Q: What does r2SCAN+rVV10 give for C6H2Br2Cl3NO in P21/c, No. 14?
A: The N quadrupolar coupling magnitude is 2.48 MHz and the highest pure quadrupole resonance frequency of nitrogen is 2.18 MHz.

Q: What does r2SCAN+rVV10 give for CePuAs2 in P4/mmm, No. 123?
A: The bulk resistivity times mean free path along the axis where the product is largest is 77.8 ×10⁻¹⁶ Ω m².